{"formula": "gas-phase proton-transfer reaction SnClF + HF → SnF2 + HCl", "xc": "ωB97X-D3(BJ)", "length of the new tin–fluorine bond in the first reaction product [Å]": 1.93, "MBO of the newly formed Sn–F bond in product 1": 0.84, "Hirshfeld atomic charge of tin in product 1 [e]": 0.65, "H-Cl bond length in the second product (bond formed by the reaction) [Å]": 1.28, "H–Cl Mayer bond order in the second product (new bond)": 0.99}